crystal & system & method & remark & harmonic normal-mode frequency [cm-1] \\
\hline
amorphous SiO$_2$ with 4.1 OH/nm² & band of the bend of OH bonded to Si (mixed with the Si-O stretch of OH bonded to Si; one mode per cell) at the reacting site before the step O-H* + O-Hf(NEtMe)3* → (O)2Hf(NEtMe)2* + HNEtMe (earlier: Hf(NEtMe)4 binds at O-H and loses NEtMe as HNEtMe), in-plane cell area of 1.5 nm² & PBEsol & such values missed their lab check in r2SCAN+rVV10; one small patch, and a learned potential made the glass & 1056 \\